Compound & System & Method & Remark & Transition level ε(0/-) measured down from the CBM [eV] & Transition level ε(-/2-) measured down from the CBM [eV] & Transition level ε(0/-) measured from the VBM [eV] & Transition level ε(-/2-) measured from the VBM [eV] \\
\hline
interstitial O in amorphous InGaZnO4 of low density (4.75 g/cm³) & at a site where it rests at charge 0 as a peroxide ion, with O bonded to Zn at 1.95 Å, In at 2.15 Å, and O bonded to Zn at 2.12 Å, In at 2.29 Å, In at 2.31 Å & HSE & a learned potential made the glass; not checked against measurements, and a related check on crystals missed; a single hole may be bound too weakly; one site in one model & 0.90 & 1.22 & 1.79 & 1.47 \\